## amorphous InGaZnO4 of low density (5.53 g/cm³), O atom (bonded to 1 In and 3 Ga at 1.87 to 2.31 Å), defect-free, quenched sample 7
r2SCAN with semicore states results
remark: such values missed their lab check; a learned potential made the glass
quadrupole coupling C_Q of ¹⁷O: 3.86 MHz